Computed values

formula, space group, theory, result
B2S3, Cmc21, MACE-MPA-0 (machine-learned potential), shear modulus (Hill average) 46.58 GPa; Young's modulus (Hill average) 115.4 GPa; Poisson's ratio (Hill average) 0.238; longitudinal speed of sound in a polycrystal 7.138 km/s; transverse speed of sound in a polycrystal 4.184 km/s; elastic Debye temperature 563.8 K
Ga3AlP2Sb2, P3m1, PET-MAD-S 1.6 (machine-learned potential), shear modulus (Hill average) 36.24 GPa; Young's modulus (Hill average) 91.07 GPa; elastic constant C11 111.9 GPa; elastic constant C12 41.41 GPa; elastic constant C13 28.25 GPa; elastic constant C33 142.5 GPa
InB2P2Sb, P3m1, PET-OMat-S (machine-learned potential), shear modulus (Hill average) 53.08 GPa; Young's modulus (Hill average) 131.7 GPa; elastic constant C11 140.2 GPa; elastic constant C12 38.50 GPa; elastic constant C13 52.66 GPa; elastic constant C33 211.2 GPa
Au2SiSe3, Cmc21, PET-OMAD-S (machine-learned potential), shear modulus (Hill average) 9.54 GPa; Young's modulus (Hill average) 24.25 GPa; Poisson's ratio (Hill average) 0.271; longitudinal speed of sound in a polycrystal 2.030 km/s; transverse speed of sound in a polycrystal 1.138 km/s; elastic Debye temperature 129.4 K
MoSiC2, P63mc, SevenNet-l3i5 (machine-learned potential), shear modulus (Hill average) 64.02 GPa; Young's modulus (Hill average) 178.1 GPa; elastic constant C11 401.9 GPa; elastic constant C12 202.1 GPa; elastic constant C13 196.2 GPa; elastic constant C33 455.2 GPa
KAgSnF6, P312, DFT-PBEsol, shear modulus (Hill average) 8.15 GPa; Young's modulus (Hill average) 21.82 GPa; elastic constant C11 46.15 GPa; elastic constant C12 32.45 GPa; elastic constant C13 15.04 GPa
PbMg4Te2Se3, Cm, DFT-r2SCAN, shear modulus (Hill average) 9.79 GPa; Young's modulus (Hill average) 26.95 GPa; Poisson's ratio (Hill average) 0.377; longitudinal speed of sound in a polycrystal 3.412 km/s; transverse speed of sound in a polycrystal 1.517 km/s
TaIr, Pnma, PET-OMat-S (machine-learned potential), shear modulus (Hill average) 100.5 GPa; Young's modulus (Hill average) 265.3 GPa; energy relative to the P4/mmm structure -8.26 meV/atom; Poisson's ratio (Hill average) 0.320; longitudinal speed of sound in a polycrystal 4.488 km/s; transverse speed of sound in a polycrystal 2.308 km/s
PbCdSn2Se4, C2/m, PET-OMat-S (machine-learned potential), shear modulus (Hill average) 18.80 GPa; Young's modulus (Hill average) 49.68 GPa; Poisson's ratio (Hill average) 0.321; longitudinal speed of sound in a polycrystal 3.290 km/s; transverse speed of sound in a polycrystal 1.688 km/s; elastic Debye temperature 186.6 K
LiNbIrGa, F-43m, PET-MAD-S 1.6+D3(BJ) (machine-learned potential), shear modulus (Hill average) 80.00 GPa; Young's modulus (Hill average) 209.4 GPa; elastic constant C11 236.5 GPa; elastic constant C12 155.4 GPa; elastic constant C44 125.8 GPa; Poisson's ratio (Hill average) 0.309
AlTaGe, P4/nmm, PET-OMAD-S (machine-learned potential), shear modulus (Hill average) 41.71 GPa; Young's modulus (Hill average) 112.8 GPa; elastic constant C11 142.6 GPa; elastic constant C12 131.1 GPa; elastic constant C13 80.90 GPa; elastic constant C33 295.1 GPa
CuAlBr4, I-4, PET-MAD-S 1.6 (machine-learned potential), shear modulus (Hill average) 7.95 GPa; Young's modulus (Hill average) 19.41 GPa; elastic constant C11 17.59 GPa; elastic constant C12 4.23 GPa; elastic constant C13 10.96 GPa; elastic constant C33 23.25 GPa